Crystal	System	Theory	Remark	Result
amorphous In-Zn oxide (In:Zn = 5:1)	O atom (bonded to 3 In and 1 Zn; 3.72 Å from the defect) at an O vacancy (charge +2; the missing O was bonded to 3 In; nearest metals In at 1.9 Å, In at 2.0 Å, In at 2.2 Å, In at 3.7 Å and In at 3.9 Å)	HSE06 on r²SCAN geometries	such values missed their lab check; a learned potential made the glass	quadrupole coupling C_Q of ¹⁷O 2.80 MHz
a-In-Ga-O (cation ratio In:Ga = 1:5)	O atom (bonded to 3 Ga; 2.26 Å from the defect) at an O vacancy with one H 4.1 Å away (charge +1; as H on metal; the missing O was bonded to 3 Ga; the metals nearest to the vacant site are Ga at 2.2 Å, Ga at 2.6 Å, Ga at 2.9 Å, Ga at 3.1 Å and Ga at 3.1 Å)	r²SCAN	such values missed their lab check; a learned potential made the glass; the sign means little, as η is near 1	quadrupole coupling C_Q of ¹⁷O 4.61 MHz; field-gradient asymmetry η 0.91
amorphous indium gallium zinc oxide with an atomic ratio of In:Ga:Zn = 2:1:3	O atom (bonded to 1 In and 2 Ga; 3.34 Å from the defect) at interstitial H (charge +1; as a hydroxyl; nearest metals Ga at 2.4 Å, Zn at 2.6 Å, Zn at 2.7 Å, In at 2.7 Å and Ga at 3.0 Å)	r²SCAN	such values missed their lab check; a learned potential made the glass	quadrupole coupling C_Q of ¹⁷O 4.88 MHz; field-gradient asymmetry η 0.05
amorphous In-Ga oxide (In:Ga = 2:1)	O atom (bonded to 3 In and 1 Ga at 1.96 to 2.34 Å), defect-free, quenched sample 8	r²SCAN	such values missed their lab check; a learned potential made the glass	quadrupole coupling C_Q of ¹⁷O 3.00 MHz; field-gradient asymmetry η 0.78
a-In-Zn-O (cation ratio In:Zn = 1:5)	O atom (bonded to 1 In and 3 Zn at 1.97 to 2.09 Å), defect-free, quenched sample 6	r²SCAN	such values missed their lab check; a learned potential made the glass	quadrupole coupling C_Q of ¹⁷O -2.21 MHz; field-gradient asymmetry η 0.01
a-Ga-Zn-O (cation ratio Ga:Zn = 5:1)	O atom (bonded to 3 Ga and 1 Zn; 3.03 Å from the defect) at interstitial H (charge -1; as a hydroxyl; nearest metals Ga at 2.4 Å, Ga at 2.6 Å, Zn at 2.7 Å, Ga at 3.0 Å and Ga at 3.2 Å)	LAK on r²SCAN geometries	such values missed their lab check; a learned potential made the glass; metals trap two of the electrons; includes a lasting rearrangement of the glass	quadrupole coupling C_Q of ¹⁷O -3.35 MHz
a-In-Zn-O (cation ratio In:Zn = 1:3)	O atom (bonded to 1 In and 3 Zn; 2.90 Å from the defect) at an O vacancy holding one H (charge -1; as H on metal; the missing O was bonded to 1 In and 3 Zn; nearest metals In at 1.7 Å, Zn at 1.9 Å, Zn at 2.0 Å, Zn at 2.2 Å and Zn at 3.1 Å)	HSE06 on r²SCAN geometries	such values missed their lab check; a learned potential made the glass; it may ionize in a larger cell; metals trap two of the electrons, and in HSE06 such forms are almost never as stable as charge +1; the sign means little, as η is near 1	quadrupole coupling C_Q of ¹⁷O -1.18 MHz
a-Ga-Zn-O (cation ratio Ga:Zn = 1:5)	O atom (bonded to 3 Ga; 3.79 Å from the defect) at interstitial H (charge -1; as a hydroxyl; nearest metals Zn at 2.4 Å, Ga at 2.4 Å, Zn at 2.5 Å, Zn at 2.7 Å and Zn at 2.7 Å)	r²SCAN	such values missed their lab check; a learned potential made the glass; metals trap two of the electrons, and in HSE06 such forms are almost never as stable as charge +1; includes a lasting rearrangement of the glass	quadrupole coupling C_Q of ¹⁷O 5.29 MHz; field-gradient asymmetry η 0.33